| crystal | space group | theory | remark | result |
|---|---|---|---|---|
| Sn4SbAs2 | P1 | HSE06 | doubtful: it includes the strain energy of another functional's geometry | energy relative to the I-42m order 13.63 meV/atom |
| monoclinic PbGa2Y3Ge | Cm, no. 8 | HSE06 | - | density of states within about 0.2 eV of the Fermi level 0.431 states/eV per atom |